At the DFT (r2SCAN) level, Y15HfO24 [C2] shows a DOS at the Fermi level of 0.11 per eV per atom.

According to DFT (r2SCAN), Sr2PdPt4As3 [P-4m2] has an orbital-resolved DOS at EF for Sr 4d (eV⁻¹ per Sr atom) of 0.25, an orbital-resolved DOS at EF for Pd 4d (eV⁻¹ per Pd atom) of 0.57, an orbital-resolved DOS at EF for Pt 5d (eV⁻¹ per Pt atom) of 0.42, an orbital-resolved DOS at EF for As 4s (eV⁻¹ per As atom) of 0.044 and an orbital-resolved DOS at EF for As 4p (eV⁻¹ per As atom) of 0.41.

At the DFT (r2SCAN) level, ordered Rb1.5K0.5O3 [C2/c] shows a net magnetization of 0.2 Bohr magnetons per atom.

At the r2SCAN+rVV10 level, the 155Gd Mössbauer spectrum of BaGdAuSe2S [Cmcm] shows a Gd Mössbauer isomer shift with respect to a source in SmPd3 of 0.59 mm/s, a quadrupolar coupling constant at the Gd nucleus of 2.13 mm/s, an electric field gradient (EFG) Vzz at gadolinium nuclei of 4.85 ×10²¹ V/m² and a Gd-site field-gradient asymmetry parameter of 0.73.

At the DFT (r2SCAN) level, CoRh3 [Pm-3m] shows a spontaneous magnetization of 0.83 T and a spin polarisation P(EF) of -40 %.

At the r2SCAN+rVV10 level, Tl2S3 [Cmc21] shows a hole effective mass along a of 1.2 m0, a mh* along b of 1.5 m0 and an effective mass of holes in the c direction of 2.5 m0.

At the DFT (r2SCAN) level, ordered Sr0.5Ca0.5PtZn [P-3m1] (remark: metallic, and in good metals electrons carry most of the heat) shows a K/G of 2.58, a longitudinal sound velocity of 3.56 km s⁻¹, a transverse wave speed cT of 1.80 km s⁻¹, an average sound velocity of 2.02 km s⁻¹, a Debye temp. of 215 K and a minimum phonon thermal conductivity of 0.51 W/(m·K).

At the DFT (r2SCAN) level, ZrFeSi2 [Pnma] shows an ε2^inter(3 eV) of 17 and an ε2^inter(5 eV) of 15.

According to DFT (r2SCAN), La2Pt4CuGe3 [P-4m2] has an absolute value of eQV_zz/h at the copper nucleus of 14.1 MHz and a Cu NQR frequency ν_NQR (highest line) of 7.06 MHz.

According to r2SCAN+rVV10, La8IrSe4S3 [R-3m] has an average QTAIM atomic volume of La of 22.8 Å3, an average QTAIM atomic volume of Ir of 34.3 Å3, an average QTAIM atomic volume of Se of 32.8 Å3 and an average QTAIM atomic volume of S of 28.5 Å3.

According to DFT (r2SCAN), LaAg4In [F-43m] has a stiffness coefficient c11 of 117 GPa, a stiffness coefficient c12 of 65.8 GPa and a stiffness coefficient c44 of 40.7 GPa.

At the r2SCAN+rVV10 level, C5H4CuO4 [P41212] shows a hole eff. mass (ab plane) of 14 m0 and an effective mass of holes in the c direction of 14 m0.